Computed values

PBEsol ΔSCF on r2SCAN+rVV10 geometries run on bare α-Al2O3(0001), surface Al atom (bonded to 3 O, and to O of the adsorbate; 0.3 Å above the adsorbate-free surface's top heavy atom) beside intact adsorbed HCOOH, coverage 0.73 per nm² (remark: at best metastable, as a reacted form is lower) finished: Al 2p3/2 relative binding energy (substrate line set to zero) = 0.08 eV